[rev-vdW-DF2] adsorbed SiHI2 on Si-terminated NiSi2(111): shortest Si-Si bond length at the adsorbate/surface interface = 2.34 Å, intra-adsorbate I–Si bond length = 2.48 Å, intra-adsorbate Si–H bond length = 1.50 Å
[rev-vdW-DF2] SiCH3 on the Si-terminated C49-TiSi2(021) surface (a < c < b): shortest Si-Si bond length at the adsorbate/surface interface = 2.56 Å, shortest Si–Ti bond length between adsorbate and surface = 2.69 Å, intra-adsorbate C–H bond length = 1.10 Å, intra-adsorbate C–Si bond length = 1.89 Å
[rev-vdW-DF2] adsorbed SiBrCl on Si-terminated NbSi2(10-12): shortest Si-Si bond length at the adsorbate/surface interface = 2.42 Å, shortest Si–Nb bond length between adsorbate and surface = 2.51 Å, shortest Br–Nb bond length between adsorbate and surface = 2.89 Å, intra-adsorbate Cl–Si bond length = 2.08 Å, intra-adsorbate Si–Br bond length = 2.38 Å
[rev-vdW-DF2] SiHCl(ads) on PtSi(011) (b < a < c setting) with outermost Si layer: shortest Si-Si bond length at the adsorbate/surface interface = 2.44 Å, shortest Si–Pt bond length between adsorbate and surface = 2.47 Å, intra-adsorbate Si–H bond length = 1.50 Å, intra-adsorbate Si–Cl bond length = 2.11 Å
[rev-vdW-DF2] SiBrI3/TiSi(210) (Si termination, lattice parameters b < c < a) (remark: an adsorbate has partly split; some starts fell apart, so it may be short-lived): shortest Si-Si bond length at the adsorbate/surface interface = 2.69 Å, shortest I–Ti bond length between adsorbate and surface = 2.73 Å, intra-adsorbate Br–Si bond length = 2.31 Å, maximum Si-I bond length within the adsorbate = 2.98 Å
[rev-vdW-DF2] SiH2CH3(ads) on Si-terminated t-MoSi2(112) (F precoverage = 14.5 nm⁻²), 1.24 nm² of surface per periodic cell (remark: the surface itself rearranges; the layer has a lower arrangement that the search missed; may include a further rebuilding of the surface): shortest Si-Si bond length at the adsorbate/surface interface = 2.44 Å, maximum C-H bond length within the adsorbate = 1.10 Å, intra-adsorbate C–Si bond length = 1.87 Å, intra-adsorbate Si–H bond length = 1.49 Å
[rev-vdW-DF2] SiHCl2 adsorbed on the Si-terminated CoSi2(111) surface precovered with 16.1 Si atoms/nm², 1.12 nm² of surface per periodic cell: shortest Si-Si bond length at the adsorbate/surface interface = 2.36 Å, intra-adsorbate Cl–Si bond length = 2.07 Å, intra-adsorbate Si–H bond length = 1.49 Å
[rev-vdW-DF2] adsorbed SiF2I2 on Si-terminated Mo3Si(110) (remark: some starts fell apart, so it may be short-lived): shortest Si-Si bond length at the adsorbate/surface interface = 2.39 Å, shortest I–Mo bond length between adsorbate and surface = 2.89 Å, intra-adsorbate F–Si bond length = 1.61 Å, intra-adsorbate Si–I bond length = 2.77 Å